Calculated properties

Crystal, Case, Functional, Remark, Result
polar orthorhombic (Pca21) HfO2 with Al on 12.5% of the cation sites and Mo on 6.25% of the cation sites, "stress-free, one quasi-random Hf26Al4Mo2O64 cell, uniform polarization reversal with the polar and spacer layers swapping roles", r2SCAN+rVV10, this method missed its lab check; real films switch at far lower fields, "homogeneous-switching coercive field from the path's steepest slope, forward 6.8 MV/cm; backward intrinsic coercive field (maximum-slope estimate from the switching path) 10.5 MV/cm"
adsorbate-free Cu(100), "Cl atom (in Cl2HSi; bonded to Si) of reacted SiHCl3 (split into Cl2HSi (on Cu) and Cl (on Cu)), θ = 0.99 nm⁻²", r2SCAN ΔSCF on r2SCAN+rVV10 geometries, "its lab check passed, but had no case like this; other products may be lower", "EB(Cl 2p3/2) (EF = 0, calibrated to one experimental line) 199.02 eV"
amorphous Ga-Zn oxide (Ga:Zn = 1:5), "O atom (bonded to 4 Zn; 2.95 Å from the defect) at an O vacancy with one H 2.1 Å away (charge -1; as H on metal; the missing O was bonded to 1 Ga and 2 Zn; the metals nearest to the vacant site are Ga at 1.4 Å, Zn at 1.7 Å, Zn at 1.7 Å, Zn at 2.9 Å and Ga at 3.2 Å)", LAK on r2SCAN geometries, "such values missed their lab check; a learned potential made the glass; metals trap two of the electrons, and in HSE06 such forms are almost never as stable as charge +1", C_Q (e²qQ/h) of ¹⁷O 2.90 MHz
the reaction IrF6(g) + 3 H2O(g) → Ir(s) + 3/2 O2(g) + 6 HF(g), -, CCSD(T) with measured sublimation enthalpies, -, "change in enthalpy on reaction, ΔH, at 298 K -0.34 eV"
N3≡Si• dangling bond near the Si3N4/GaN(1-100) interface, "within non-crystalline Si3N4, 5.0 Å from interface no. 2", TASK, one site in one model; shallow levels aren't counted, stable charge state q for EF anywhere in the GaN band gap 1 e
amorphous indium gallium zinc oxide with an atomic ratio of In:Ga:Zn = 1:3:2, "O atom (bonded to 1 In, 1 Ga and 2 Zn; 3.71 Å from the defect) at an O vacancy holding two H (charge +2; as one H on metal and a hydroxyl; the missing O was bonded to 1 Ga and 3 Zn; nearest metals Zn at 1.8 Å, Zn at 1.9 Å, Ga at 2.2 Å, Zn at 2.9 Å and Ga at 3.3 Å)", DFT (r2SCAN), "not checked against measurements; a learned potential made the glass; without the cell's charged background, about 0.2 eV higher per unit of positive charge; with the core hole its sign may differ", "ΔEB(O 1s, initial state) with respect to the pristine-film O average 0.34 eV; change in the atom's initial-state O 1s binding energy on introducing the defect 0.00 eV"
bare InP(110), "etch step CHF3(g) → CHF2 (on 1 P) + F (on 1 In) (CHF3 breaking its C-F bond), 1.47 nm² cell", HSE06-D3(BJ)//r2SCAN+rVV10, not checked against measurements, adsorption energy of the unreacted molecule (negative = exothermic) -0.32 eV; E(product) − E(separated reactants) -0.70 eV
amorphous In-Ga-Zn oxide (In:Ga:Zn = 2:1:3), "O atom (bonded to 1 In, 1 Ga and 1 Zn; 2.90 Å from the defect) at an O vacancy (charge 0; the missing O was bonded to 3 In and 1 Zn; nearest metals Zn at 1.9 Å, In at 1.9 Å, In at 2.1 Å, In at 2.3 Å and Ga at 3.3 Å)", LAK on r2SCAN geometries, such values missed their lab check; a learned potential made the glass, C_Q (e²qQ/h) of ¹⁷O 4.43 MHz